Simulation summary

crystal	symmetry	case	theory	CBM depth below vacuum [eV]
(11-20)-oriented AlHgSCl surface	P3m1	9.1 Å film	HISS+SOC	3.2
Ag2S3	Fdd2	(010) surface, 12.3 Å film	r²SCAN	3.9